Calculated properties

Calculations on Sr3Fe3NbSi2O14 (P321) with r2SCAN+U yield an electron effective mass m* of 14.00 m_e.